Simulation summary

Calculations on fcc Pt (100)/cubic YP (100) with r2SCAN+rVV10 yield an interfacial work of separation of 3.32 J m⁻², a closest atomic contact across the interface of 2.55 Å and a contact potential of 1.74 eV.

Calculations on Al0.25Ga0.75Sb/In0.875Al0.125As0.5625Sb0.4375 on AlAs0.125Sb0.875(001) with HSE06 with spin–orbit coupling yield a conduction band offset (second layer relative to the first layer) of -0.744 eV, a valence band offset (first layer relative to the second layer) of 0.134 eV, a calculated band gap Eg of the first layer of 0.885 eV and a calculated band gap Eg of the second layer of 0.275 eV.

With r2SCAN+rVV10, we obtain for the (30-34) face of La3MgBi5 (P63/mcm, #193) a surface formation energy of 0.75 J m⁻².

With r2SCAN+rVV10 with HSE06 band edges, we obtain for cubic FeNi3 (110)/hexagonal AlN (11-20) (remark: this method failed a lab check: a barrier's change between two metals on one substrate) an Ec − EF at the interface of 3.14 eV and an EF − Ev at the interface of 2.51 eV.

Calculations on P4/mmm TiAlN2(001) [rock salt (100)] on Fddd Sc2Se3(111) with r2SCAN+rVV10 with HSE06 band edges (remark: this method failed a lab check: a barrier's change between two metals on one substrate) yield an Ec − EF at the interface of 0.136 eV and an EF − Ev at the interface of 1.11 eV.

With r2SCAN+rVV10 with HSE06 band edges, we obtain for P-3m1 Ni2In3(01-11) on F-43m BeSe(110) (remark: this method failed a lab check: a barrier's change between two metals on one substrate) an Ec − EF at the interface of 1.44 eV and an EF − Ev at the interface of 1.90 eV.

With r2SCAN+rVV10 with HSE06 band edges, we obtain for tetragonal WSi2 (001)/hexagonal GdInO3 (10-10) (remark: this method failed a lab check: a barrier's change between two metals on one substrate; 4f levels left out) an Ec − EF at the interface of 0.395 eV and an EF − Ev at the interface of 3.15 eV.

With r2SCAN+rVV10, we obtain for tetragonal SnO (001)/orthorhombic Bi2TeO5 (100) an interfacial work of separation of 0.293 J m⁻², a closest atomic contact across the interface of 3.30 Å and an interface dipole barrier of 0.334 eV.

Calculations on Zr2Mn3Ni (R-3m, #166) with r²SCAN yield a magnetic moment of 1.23 Bohr magnetons per atom.

With r2SCAN+rVV10 with HSE06 band edges, we obtain for single-layer GeSe on an Y (0001) electrode (remark: the sheet didn't stay whole; this method failed a lab check: a barrier's change between two contacts, against spectra) an Ec − EF at the interface of 0.626 eV and an EF − Ev at the interface of 1.24 eV.

Calculations on Nb2C (niobium subcarbide) (P42/mnm, #136) with r²SCAN yield a density of 7.67 g/cc, an energy relative to competing phases of 84 meV atom⁻¹, an E_coh per atom of 7.32 eV atom⁻¹ and a density of states at the Fermi level of 0.48 per eV per atom. In experiments on Nb2C (hexagonal, P63/mmc), the cohesive energy is 8.1 eV per atom (atomization energy from thermochemical data at 298 K). In experiments on Nb2C (phase not stated), the density is 7.8 g/cm³.

With r2SCAN+rVV10 with HSE06 band edges, we obtain for a bilayer with CaFI on top of WSe2 a conduction band offset (top layer relative to the bottom layer) of 1.73 eV.

Calculations on Mo2C (dimolybdenum carbide) (Pbcn, #60) with r2SCAN+rVV10 yield a formation energy from the elements of -0.15 eV atom⁻¹. When it is measured, the formation enthalpy is -52.3 kJ/mol (orthorhombic, 298 K).

Calculations on P213 RhSi(110) on Fm-3m SrF2(110) with r2SCAN+rVV10 with HSE06 band edges (remark: this method failed a lab check: a barrier's change between two metals on one substrate) yield an Ec − EF at the interface of 3.38 eV and an EF − Ev at the interface of 5.69 eV.

With HSE06 with r2SCAN's spin-orbit shift, we obtain for a bilayer with WSSe on top of BiOBr a calculated band gap Eg of the bottom layer of 3.08 eV and a calculated band gap Eg of the top layer of 1.90 eV.

Calculations on MoSi2N4 on phosphorene with r2SCAN+rVV10 with HSE06 band edges yield a conduction band offset (top layer relative to the bottom layer) of 0.238 eV.